crystal & space group & system & theory & remark & ionization energy [eV] \\
\hline
(11$\bar{2}$0)-oriented ordered Mg$_{0.5}$Cd$_{0.25}$Hg$_{0.25}$Se surface & P3m1 & 8.6 Å thick & N12 & - & 5.54 \\
CaBi2F8 & - & (100) film, about 8 Å thick (on the ordered crystal's own axes), with H for the outermost F & GGA-PBEsol & - & 5.76 \\
(11$\bar{2}$0)-oriented Ca1 Ni2 Sb2 Zr1 surface & R3m & 4.3 Å thick & DFT-LDA & - & 3.74 \\
Mg1 P1 Se3 & - & substitutional Bi impurity at the Se site in a sheet, 1 out of 24 & HISS & doubtful & 6.10 \\